Simulation summary

Q: What does PBEsol, harmonic give for orthorhombic VCaO₃ in Pnma (element: O)?
A: The one-dimensional root mean square displacement of oxygen atoms at 298 K (PBEsol) is 0.075 Å.